DFT results

At the AM05 level, Nb_Cd in tetragonal CdAs2 (space group I4122, #98) (1-in-8 replacement) (remark: doubtful: it includes the strain energy of another functional's geometry) shows a substitutional energy of 1.90 eV.
At the r²SCAN level, Al_Ga in rhombohedral Ba2PtPdGa6 (space group R-3m, #166) (1-in-18 replacement) shows a substitutional energy of -0.07 eV.
At the PET-OMat-S (machine-learned potential) level, Cu_Zn (8-fold site) in orthorhombic Ca5Zn3 (space group Fmmm, #69) (1-in-12 replacement) shows a substitutional energy of 0.40 eV.
At the rVV10 level, Sb_Te (site 2 of 3) in monoclinic ordered HfS0.5Te1.5 (space group Pm, #6) (1-in-12 replacement) shows a substitutional energy of 1.39 eV.
According to MS1, As_Bi in tetragonal Mg2Au3Bi (space group P4/mmm, #123) (1-in-4 replacement) (remark: doubtful: it includes the strain energy of another functional's geometry) has a substitutional energy of 0.51 eV.
According to r2SCAN+rVV10, Ti substituting for Cr in CrN (space group I4/mmm) (1 in 16) has a substitutional energy of -2.07 eV.
At the BEEF-vdW level, Ba_Rb in triclinic RbICl (space group P-1, #2) (1-in-10 replacement) (remark: doubtful: it includes the strain energy of another functional's geometry) shows a substitutional energy of -1.91 eV.
According to LDA, In_Al in trigonal Ga5AlP2Sb4 (space group P3m1, #156) (1-in-4 replacement) (remark: doubtful: it includes the strain energy of another functional's geometry) has a substitutional energy of 0.45 eV.
At the MS1 level, Ti_Sc in rhombohedral MgLaSc2Pd4 (space group R-3m, #166) (1-in-8 replacement) (remark: doubtful: it includes the strain energy of another functional's geometry) shows a substitutional energy of 0.73 eV.
At the r²SCAN level, Ga_Ge (site 3 of 3) in trigonal LiCo6Ge6 (space group P-31m, #162) (1-in-18 replacement) shows a substitutional energy of 0.18 eV.
According to LDA, Bi_Ge in monoclinic In2Ge2O7 (1-in-6 replacement) (remark: doubtful: it includes the strain energy of another functional's geometry) has a substitutional energy of 3.63 eV.
At the PBEsol level, Zn_Ga (site 1 of 4) in monoclinic Ga4N2PAs (space group Pm, #6) (1-in-16 replacement) shows a substitutional energy of 0.30 eV.
According to r2SCAN+rVV10, Zn_Hg in stannite-type Cu2HgGeTe4 (1-in-4 replacement) has a substitutional energy of -0.59 eV.
According to LDA, Zn_Al (site 2 of 4) in trigonal ordered AlTe0.5Se0.5 (space group P3m1, #156) (1-in-16 replacement) (remark: doubtful: it includes the strain energy of another functional's geometry) has a substitutional energy of 0.85 eV.
According to MACE-MPA-0 (machine-learned potential), Se_Cl (site 2 of 2) in rhombohedral SrTl2SnCl6 (space group R3, #146) (1-in-18 replacement) has a substitutional energy of 1.98 eV.
At the SevenNet-0 (machine-learned potential) level, Mg_Sc in cubic ScRh3C (space group Pm-3m, #221) (1-in-8 replacement) shows a substitutional energy of 1.04 eV.
At the HSE06 level, S_N (site 1 of 3) in triclinic Zr7C2N5 (space group P-1, #2) (1-in-10 replacement) shows a substitutional energy of 1.85 eV.
At the PBEsol level, Cl_Se (next to 1 Cd, 2 In and 1 Li) in monoclinic LiCdInSe3 (space group Cm, #8) (1-in-18 replacement) (remark: doubtful) shows a substitutional energy of 0.28 eV.
According to r2SCAN+rVV10, Ga_Sn in cubic NbNi2Sn (space group Fm-3m, #225) (1-in-8 replacement) has a substitutional energy of -0.76 eV.
According to r2SCAN+rVV10, Zn_In in orthorhombic Au4InSn2 (space group Pbam, #55) (1-in-4 replacement) has a substitutional energy of 0.42 eV.
At the PBEsol level, Pt_Au in tetragonal Ca2AuCu3Ge4 (space group P-4m2, #115) (1-in-4 replacement) shows a substitutional energy of -0.80 eV.
According to r²SCAN, Mn_Ge in hexagonal Ni2Ge (space group P63/mmc, #194) (1-in-12 replacement) has a substitutional energy of 0.34 eV.
At the r²SCAN level, Zn_Al in cubic V6AlSn (space group Pm-3, #200) (1-in-4 replacement) shows a substitutional energy of 0.57 eV.
According to PBEsol, Hg_Al in CNAS (Ca3Al3Si2NbO14) (1-in-6 replacement) has a substitutional energy of 8.97 eV.